First-principles data

Within HSE06, Be₅Cu₉AgSi₅Te₂₀ [I-4] is found to have a calculated band gap with SOC of 1.23 eV.